crystal	case	method	remark	defect-pair binding energy with a neighbouring V_Ru (positive: attractive, negative: repulsive) [eV]	activation barrier for a jump into an adjacent vacant Ru site [eV]
Pt_Ru substitutional defect in amorphous Ru50Ti50	site average	PBEsol on r2SCAN geometries	not checked against measurements; a learned potential made the glass; sites were chosen for an easy hop of the host's atom	0.17	0.57